Within PBEsol, Zn2Ca2AsPH2 in #8 is found to have an energy of mixing from CaZnPH and CaZnAsH in the P63mc structure of 1.911 meV/atom.

Zn4Ca4As3PH4 in #8 was studied in LDA (remark: doubtful: it includes the strain energy of another functional's geometry), where its energy of mixing from CaZnPH and CaZnAsH in the P63mc structure equals 1.770 meV/atom.